DFT results

crystal; space group; case; functional; remark; result
Hf-Ni-Al compound HfNiAl₅; P4/mmm, No. 123; -; r²SCAN; -; atomic volume 16 Å³ per atom
LaSc2Ga4; Immm; (001) surface, 8.8 Å film; vdW-DF-C09; -; WF 2.9 eV
Sr₄PbO₅ (strontium lead oxide); I4, No. 79; neutral O vacancy (V_O) (5-fold site), 40-atom cell, from the pure elements; SevenNet-0+D3(BJ) (machine-learned potential); -; formation enthalpy 4.8 eV
Ca-Au compound CaAu₂; Imma, No. 74; neutral N at an interstitial site (Nᵢ), 24-atom cell, Ca-rich; HSE06; doubtful: it includes the strain energy of another functional's geometry; formation enthalpy 2.0 eV
PbCo₂F₆ (lead cobalt fluoride); P3̄1m, No. 162; neutral Pb-on-Co antisite (Pb_Co), 27-atom cell; PBEsol; -; "cell spin magnetic moment 15 Bohr magnetons; maximum local spin moment 2.553 Bohr magnetons"
CsCl-type IrAl; -; Al-site Pt (Pt_Al), 1 in 16; HSE06; -; energy of substitution 3.0 eV
B8 AlAs; -; -; PBEsol+D3; -; density of states N(E) averaged over approximately E_F ± 0.4 eV 0.228 states/eV per atom
La₃PdGa₃Ge₂ (lanthanum palladium gallium germanide); P6̄2m, No. 189; Ge-site Bi (Bi_Ge), 16.7% Bi; PBEsol; -; density of states N(E) averaged over approximately E_F ± 0.4 eV 0.461 states/eV per atom